Within r²SCAN, CaZn2TeO6 [No. 146] (remark: signs depend on the cell's orientation) is found to have an electronic contribution to the Pockels coefficient r33 of 0.13 pm/V, an electronic contribution to the Pockels coefficient r13 of 0.37 pm/V, an electronic contribution to the Pockels coefficient r51 of 0.39 pm/V, an electronic contribution to the Pockels coefficient r11 of -0.27 pm/V, an electronic contribution to the Pockels coefficient r22 of -0.03 pm/V and an electronic contribution to the Pockels coefficient r41 of 0.00 pm/V.
Within r2SCAN+rVV10, CuPt2F12 [No. 2] (at 300 K) is found to have a frequency below which phonons contribute 50% of κ_L of 39 cm⁻¹ and a frequency below which phonons contribute 90% of κ_L of 92 cm⁻¹.
P-type carriers in K2AgVS4 [No. 70] was studied in HSE06+SOC, where its thermoelectric power (TEP) at 300 K with doping of 1e+18 per cubic centimetre equals 586 μV K⁻¹, its thermoelectric power (TEP) at 300 K with doping of 1e+19 per cubic centimetre equals 389 μV K⁻¹, its thermoelectric power (TEP) at 300 K with doping of 1e+20 per cubic centimetre equals 200 μV K⁻¹ and its thermoelectric power (TEP) at 300 K with doping of 1e+21 per cubic centimetre equals 62 μV K⁻¹.
Within r²SCAN, Cu2MnAlSe4 [No. 82] (at 300 K) (remark: metallic, and in good metals electrons carry most of the heat; the lattice part leaves out scattering by electrons, so may be too high) is found to have a lattice thermal conductivity κ_L of 7.0 W/m-K, an isotopically pure lattice thermal conductivity of 7.0 W/m-K, a lattice thermal conductivity of a polycrystal with 100 nm grains of 3.3 W/m-K, a phonon thermal diffusivity of 4.0 mm²/s, a volumetric specific heat at constant volume of 1.76 MJ/(m³ K) and a heat-capacity-weighted anharmonic phonon linewidth as a percentage of frequency of 1.4.
Within r2SCAN+U, CuNi3O4 [Cmmm] is found to have a net magnetization of 0.00 μB per atom.
Within HSE, Mg3TeSe2 [Cc] is found to have an ion-clamped dielectric constant of 4.55, a refractive index of 2.13, a birefringence of 0.003, a reflectivity below the band gap of 0.131 and an optical polarizability of 22.0 Å³ per formula unit.
Within HSE06+SOC, p-type carriers in 2H-PbI2 is found to have a thermoelectric power (TEP) at 900 K with doping of 1e+18 per cubic centimetre of 736 μV K⁻¹, a thermoelectric power (TEP) at 900 K with doping of 1e+19 per cubic centimetre of 539 μV K⁻¹, a thermoelectric power (TEP) at 900 K with doping of 1e+20 per cubic centimetre of 346 μV K⁻¹ and a thermoelectric power (TEP) at 900 K with doping of 1e+21 per cubic centimetre of 174 μV K⁻¹.
N-type carriers in Cs2RbBiF6 [No. 225] was studied in r2SCAN+SOC (remark: The electrons are so heavy that they may hop rather than move in bands, which the calculation assumes), where its highest power factor normalised by the relaxation time at 300 K equals 15 ×10¹⁰ W/(m K² s), its highest power factor normalised by the relaxation time at 600 K equals 15 ×10¹⁰ W/(m K² s) and its highest power factor normalised by the relaxation time at 900 K equals 12 ×10¹⁰ W/(m K² s).